Simulation summary

| compound | system | functional | remark | result |
|---|---|---|---|---|
| interstitial H in amorphous InGaZnO4 (cooling rate of 270 × 10¹² K/s) | 168-atom sample no. 7, Fermi level at the conduction band minimum, against ½H2 | DFT-HSE06 | a learned potential made the glass; not checked against measurements; includes a lasting rearrangement of the glass | most-stable-site formation energy (charge -1, OH plus two adjacent trapped electrons) 0.37 eV |
| oxygen vacancy (V_O) in amorphous indium gallium zinc oxide with In:Ga:Zn = 10:1:1 | 177-atom sample no. 4, Fermi level at the conduction band minimum, against ½O2 | DFT-r2SCAN | a learned potential made the glass; not checked against measurements | formation energy of the energetically most favourable site, charge +2 0.99 eV |
| oxygen vacancy (V_O) in amorphous indium gallium zinc oxide with In:Ga:Zn = 2:3:1 | 174-atom sample no. 7, Fermi level at the conduction band minimum, against ½O2 | DD-PBE0 | a learned potential made the glass; not checked against measurements | formation energy of the energetically most favourable site, charge +2 2.86 eV; formation energy of the energetically most favourable site, charge 0 2.59 eV |
| O vacancy in amorphous In–Ga–O with a cation ratio In:Ga of 3:1 | 180-atom sample no. 5, Fermi level at the conduction band minimum, against ½O2 | DFT-HSE06 | a learned potential made the glass; not checked against measurements; corrected for the glass's own relaxation | formation energy of the energetically most favourable site, charge +2 0.90 eV |
| O vacancy in amorphous In–Ga–O with a cation ratio In:Ga of 1:2 | mean over samples, Fermi level at the conduction band minimum, against ½O2 | DD-PBE0 | a learned potential made the glass; not checked against measurements | formation energy of the energetically most favourable site, charge +2 3.20 eV; formation energy of the energetically most favourable site, charge 0 2.63 eV |
| an O vacancy in amorphous In-Ga-Zn oxide (In:Ga:Zn = 5:1:6) | 162-atom sample no. 3, Fermi level at the conduction band minimum, against ½O2 | DFT-r2SCAN | a learned potential made the glass; not checked against measurements; the neutral vacancy may ionise in a larger cell | formation energy of the energetically most favourable site, charge 0 2.53 eV |
| amorphous gallium zinc oxide (Ga:Zn = 2:1 in atomic ratio) with interstitial hydrogen | 168-atom sample no. 1, Fermi level at the conduction band minimum, against ½H2 | DFT-HSE06 | a learned potential made the glass; not checked against measurements | formation energy of the energetically most favourable site, charge +1 -0.22 eV; minimum E_form over sites (q = -1, non-hydride structures omitted at q = -1) -0.03 eV |
| amorphous indium zinc oxide (In:Zn = 2:1 in atomic ratio) with interstitial hydrogen | 168-atom sample no. 2, Fermi level at the conduction band minimum, against ½H2 | DFT-HSE06 | a learned potential made the glass; not checked against measurements; includes a lasting rearrangement of the glass | most-stable-site formation energy (charge -1, OH plus two adjacent trapped electrons) 0.10 eV |
| interstitial H in amorphous In-Ga-Zn oxide (In:Ga:Zn = 1:1:2) | 162-atom sample no. 1, Fermi level at the conduction band minimum, against ½H2 | DFT-HSE06 | a learned potential made the glass; not checked against measurements; includes a lasting rearrangement of the glass | most-stable-site formation energy (charge -1, OH plus two adjacent trapped electrons) -0.09 eV |
| interstitial H in amorphous In-Ga oxide (In:Ga = 1:1) | 180-atom sample no. 1, Fermi level at the conduction band minimum, against ½H2 | DD-PBE0 | a learned potential made the glass; not checked against measurements; includes a lasting rearrangement of the glass | most-stable-site formation energy (charge -1, OH plus two adjacent trapped electrons) -0.07 eV |
| hydrogen interstitial defect in amorphous In-Ga-Zn oxide of metal composition In:Ga:Zn = 2:1:1 | 171-atom sample no. 4, Fermi level at the conduction band minimum, against ½H2 | DFT-r2SCAN | a learned potential made the glass; not checked against measurements | formation energy of the energetically most favourable site, charge +1 -1.35 eV; minimum E_form over sites (q = -1, non-hydride structures omitted at q = -1) 0.77 eV |
| hydrogen interstitial defect in amorphous In-Ga-Zn oxide of metal composition In:Ga:Zn = 2:1:3 | 162-atom sample no. 6, Fermi level at the conduction band minimum, against ½H2 | DFT-HSE06 | a learned potential made the glass; not checked against measurements; the trap may ionise in a larger cell; includes a lasting rearrangement of the glass | most-stable-site formation energy (charge -1, OH plus two adjacent trapped electrons) 0.57 eV |